compound & symmetry & case & method & remark & result \\
\hline
amorphous indium gallium zinc oxide with an atomic ratio of In:Ga:Zn = 2:1:2 & - & O atom (bonded to 1 Ga and 2 Zn; 2.87 Å from the defect) at two interstitial H from a split H2 (charge 0; as one H on metal and a hydroxyl; the metals nearest to either H are Zn at 1.6 Å, In at 2.7 Å, In at 2.8 Å, Zn at 2.8 Å and In at 3.1 Å) & HSE06 on r2SCAN geometries & such values missed their lab check; a learned potential made the glass & ¹⁷O quadrupole coupling constant (C_Q) 4.78 MHz \\
Si0.5Ge0.5(100)(2×1) with one Cl per dimer atom & - & etch step (*Ge)(*Si)SiCl2 + Cl2(g) → (*Ge)SiCl3 + *SiCl (Cl2 breaking the Si-Si back bond; once the site has reacted with 1 Cl2), 1.22 nm² cell & HSE06-D3(BJ)//r2SCAN+rVV10 & not checked against measurements; includes the strain of a crowded layer; one random arrangement of the alloy & E_ads before reaction (negative = bound) -0.20 eV; reaction energy relative to the separated reactants -2.71 eV \\
amorphous In-Ga-Zn oxide (In:Ga:Zn = 4:1:1) & - & In atom (neighbours O at 2.07, 2.11, 2.18 and 2.21 Å; H at 1.98 Å; nearest metal In at 3.26 Å; 1.98 Å from the defect) at an O vacancy holding one H (charge -1; as H on metal; the missing O was bonded to 4 In; nearest metals In at 1.8 Å, In at 2.1 Å, In at 2.5 Å, In at 2.5 Å and Ga at 3.4 Å) & HSE06 ΔSCF on r2SCAN geometries & not checked against measurements; a learned potential made the glass; it may ionize in a larger cell; metals trap two of the electrons, and in HSE06 such forms are almost never as stable as charge +1; without the cell's charged background, about 0.2 eV higher per unit of positive charge & In 3d binding energy relative to the average for indium in the defect-free film 0.26 eV \\
rhombohedral BaTiO3 & R3m & vanadium (V, which isn't a vacancy) on Ti's site & HSE06 & less sure for a partly filled d or f shell; the host's gap is unsure; this method missed its lab check & (+1/0) thermodynamic transition level above the valence band edge 2.27 eV; (+1/0) thermodynamic transition level below the conduction band edge 1.89 eV; (0/-1) thermodynamic transition level above the valence band edge 2.68 eV; (0/-1) thermodynamic transition level below the conduction band edge 1.48 eV \\
V2N & P-31m, #162 & sodium diffusing by the vacancy mechanism, on V's site, paired with a vacancy of V & r2SCAN & this method missed its lab check & E_a for diffusion at constant c_v 2.33 eV \\
amorphous In-Ga mixed oxide with a molar In-to-Ga ratio of 3:1 & - & O atom (bonded to 4 In at 2.14 to 2.33 Å), defect-free, quenched sample 8 & HSE06 on r2SCAN geometries & such values missed their lab check; a learned potential made the glass & ¹⁷O quadrupole coupling constant (C_Q) 1.27 MHz \\
cubic Y2O3 & Ia-3 & Hf on Y's site next to interstitial H, charge -1, spin 1/2, on the Y site with 6 O at a mean 2.28 Å, about C1 symmetry, nucleus: O with 4 Y at 2.22 to 2.29 Å, 4.46 Å from the atom with the most spin & HSE06 & - & p contribution to the site's PAW-sphere spin magnetisation 0.013 electrons \\
reaction AlH3(N(CH3)3)* → AlH3* + N(CH3)3* on Al/Sc-terminated Al3Sc(111) precovered with 5.2 I per nm² & - & 1.16 nm² cell & harmonic transition-state theory on optB88-vdW//rev-vdW-DF2 & the same calculation in rev-vdW-DF2 missed its lab check on clean surfaces' barriers; the layer rearranges into a higher form than its reference, and a lower one may exist; no saddle was found on the path; may be too fast, as any rise to the separated fragments isn't counted & log10 of the forward rate constant in s⁻¹ at 200 °C 2.3; log10 of the forward rate constant in s⁻¹ at 300 °C 4.5; log10 of the forward rate constant in s⁻¹ at 400 °C 6.0 \\
bare InAs(110) & - & reaction PH2C(CH3)3(g) → PHC(CH3)3* + H* (dissociative adsorption; PHC(CH3)3 goes to the In atom and H to the As atom) at two bonded surface atoms (bare In and bare As), 1.57 nm² cell & r2SCAN+rVV10 & - & change in activation energy on including ZPE, with the adsorbed state as the initial state -0.12 eV; zero-point vibrational energy (ZPVE) correction to the TS energy, relative to the separated reactants -0.10 eV; change in the pre-reaction adsorption energy on including ZPE 0.02 eV; ΔZPE of reaction (separated reactants → product) -0.03 eV \\
bare Ni(111) & - & ordered monolayer of the phosphonic acid C7H9O3P (R-PO(OH)2 → RPO3H* + ½ H2, R = benzyl), 4.81 molecules per nm², 2 per cell & rev-vdW-DF2 & - & average number of bonds between adsorbate and surface, N_b 2 per molecule; mean molecule–substrate oxygen–nickel bond distance 1.97 Å \\
clean C54-TiSi2(001) & - & I atom (bonded to Ti of the surface; one of 4 alike) of reacted SiI4 (split into Si (on Si and Ti) and 4 × I (on Ti)), coverage 0.64 per nm² & PBEsol ΔSCF on r2SCAN+rVV10 geometries & not checked against measurements; the thin slab distorts; the surface is metastable, as it has a lower form; other products may be lower & I 3d5/2 binding energy shift relative to I bonded to Si in gas-phase SiI4 (work function of the adsorbate-free surface added) -3.79 eV \\
amorphous In-Ga oxide (In:Ga = 1:5) & - & O atom (bonded to 2 In and 2 Ga; 2.54 Å from the defect) at interstitial H (charge +1; as a hydroxyl; nearest metals Ga at 2.3 Å, Ga at 2.5 Å, In at 2.8 Å, Ga at 2.8 Å and In at 3.3 Å) & r2SCAN & not checked against measurements; a learned potential made the glass; includes a lasting rearrangement of the glass; without the cell's charged background, about 0.2 eV higher per unit of positive charge; with the core hole its sign may differ & O 1s BE shift (initial state only) vs. mean O BE of the defect-free film -0.22 eV; ΔE_B(O 1s, initial state) with respect to the same site in the defect-free cell -0.16 eV \\
Ta2AlC & P63/mmc & La migration by the vacancy mechanism, on Al's site, paired with a vacancy of Al & RPBE on r2SCAN geometries & not checked against measurements; the host rearranges differently round the pair and the lone vacancy; in the lowest pair an atom of Ta has filled the Al vacancy and left its own site empty & vacancy–solute binding energy, positive for attraction 0.89 eV \\
Si(100)-2×1 fully terminated by H–Si–Si–H dimers & - & reaction Si-H* + InCl3 → Si-InCl2* + HCl (ligand exchange on a hydrogen-ended surface), 1.18 nm² cell & transition-state theory on r2SCAN+rVV10 & not checked against measurements; a higher saddle may lie on the way; other bonds change too & log_10 k(300 °C) for barrier crossing by the adsorbed reactant (k in s⁻¹) 4.3; log_10 k(400 °C) for barrier crossing by the adsorbed reactant (k in s⁻¹) 5.6 \\
amorphous In-Ga mixed oxide with a molar In-to-Ga ratio of 1:1 & - & Ga atom (bonded to 5 O at 1.82 to 2.10 Å), defect-free, quenched sample 6 & r2SCAN & such values missed their lab check; a learned potential made the glass & ⁷¹Ga quadrupolar coupling constant C_Q -16.5 MHz; EFG tensor asymmetry 0.15 \\
α-quartz SiO2 & P3221 & Mg on Si's site next to P on Si's site, in its lowest form at each charge & HSE06 & not checked against measurements & minimum eigenvalue of the elastic dipole tensor P(q = -1), electron chemical potential at the VBM (positive for a defect that expands the host) -2.7 eV; elastic dipole tensor, middle principal component, q = -1, E_F at VBM, positive if the defect expands the lattice 0.3 eV; most positive principal value of the elastic dipole tensor for charge state -1, Fermi level pinned at the VBM (positive for an expansive defect) 8.0 eV \\
reaction Ru(PhEt)(chd)* → Ru(chd)* + PhEt* on Ru(10-15) precovered with 5.9 NH per nm² & - & 1.69 nm² cell, PhEt: ethylbenzene, chd: 1,3-cyclohexadiene & rev-vdW-DF2 & the layer rearranges into a higher form than its reference, and a lower one may exist; the search may have missed a lower arrangement of the layer & breaking Ru-C bond distance at the TS 3.29 Å; rigid-slab imaginary frequency at the first-order saddle point, given as a positive number 13 cm^-1; net adsorbate charge at the transition state from Bader analysis -0.74 e; ZPE(TS) − ZPE(reactant state) -0.01 eV \\
4H-SiC & - & magnesium-on-silicon substitution (MgSi), 4H polytype, charge 0, C3v symmetry, local vibrational mode: the highest of 3, mostly of atoms other than the defect's Mg, in a phonon gap & r2SCAN & - & kinetic energy fraction of the mode localized on a C neighbor at 2.06 Å from the defect Mg 0.59; KE(defect Mg)/KE(mode) 0.06 \\
α-Al2O3 & - & tantalum-on-aluminum substitution (TaAl), charge -3, spin 1/2, about C1 symmetry, nucleus: Al with 3 O at 1.83 to 1.93 Å, 2.54 Å from the atom with the most spin & DD-PBE0 on HSE06 geometries & this charge is never the stable one & quadrupole coupling constant C_Q(²⁷Al) 11.5 MHz; ∫(ρ↑ − ρ↓) dV over the atom's Voronoi cell -0.002 electrons \\
MoS2 & - & knocked-on molybdenum atom, 2H polytype, bonded to 6 S, 150-atom cell at 0 K, at r2SCAN+rVV10's lattice, kicked about 3° off the line of one of its bonds, away from that neighbour, 42° from pointing at a bonded neighbour, 47° from the c axis, on a line that passes 1.3 Å from the S atom 3.8 Å ahead, one trajectory after a recoil of 27.1 eV & r2SCAN molecular dynamics & - & distance between the recoiling atom and its original site 5.93 fs into the recoil 0.43 Å; distance between the recoiling atom and its original site 9.17 fs into the recoil 0.65 Å; distance between the recoiling atom and its original site 14.51 fs into the recoil 0.98 Å; distance between the recoiling atom and its original site 20.7 fs into the recoil 1.31 Å; distance between the recoiling atom and its original site 29.83 fs into the recoil 1.73 Å; distance between the recoiling atom and its original site 45.23 fs into the recoil 2.32 Å \\
Co/Si-terminated CoSi(100) with one Co atom 0.9 Å below the surface replaced by Ir & - & - & RPBE on rescaled rev-vdW-DF2 geometries & the same calculation in rev-vdW-DF2 missed its lab check on pure metals; the clean slab may be magnetic & ΔE for host + Ir(s) → host with Ir replacing one Co + Co(s, ferromagnetic) -0.32 eV \\
amorphous HfO2 with 6.7 OH per nm² & - & C atom (bonded to 3 H and N; one of 8 alike) of intact adsorbed Mo(NMe2)4, coverage 0.84 per nm² & PBEsol ΔSCF on r2SCAN+rVV10 geometries & not checked against measurements; one small patch, and a learned potential made the glass; a lower magnetic state wasn't used; at best metastable, as a reacted form is lower & C 1s CLS relative to C bonded to 3 H and one N in free tetrakis(dimethylamido)molybdenum -0.63 eV \\
GaN(10-10), with one OH on each top Ga and one H on each top N, after adsorbing 2.0 HF per nm² & - & 0.99 nm² cell & r2SCAN+rVV10 & a rebuilt layer, which a real surface needn't reach & mean Bader charge of added F bonded to 1 Ga -0.80 e; average F-Ga distance for added F with 1 bonded Ga neighbors 1.858 Å \\
vapor-phase conversion of IrCl(CO)3 to Ir(N(CH3)2)(CO)3 by protonolysis with HN(CH3)2 (byproduct HCl) & - & - & collision-limit rate theory on r2SCAN-D4//ωB97X-D3(BJ) & the same calculation in ωB97M-V missed its lab check on rates; no saddle was found, and the real rate may be far lower & upper-bound log₁₀[k_∞(100 °C)/(cm³ molec⁻¹ s⁻¹)] -21.6; upper-bound log₁₀[k_∞(200 °C)/(cm³ molec⁻¹ s⁻¹)] -19.3; upper-bound log₁₀[k_∞(300 °C)/(cm³ molec⁻¹ s⁻¹)] -17.8; upper-bound log₁₀[k_∞(400 °C)/(cm³ molec⁻¹ s⁻¹)] -16.7 \\